With r2SCAN, on the structure from HSE06, of the electrons alone, at long wavelengths, we obtain for Sr4Cu2O7 (space group P21/c) a refractive index from the r2SCAN meta-GGA of 2.433 and a r2SCAN birefringence of 0.151.

Calculations on ZnInAsTe (space group R3m) with r2SCAN, on the structure from r2SCANh, of the electrons alone, at long wavelengths yield a refractive index from the r2SCAN meta-GGA of 3.205 and a r2SCAN birefringence of 0.042.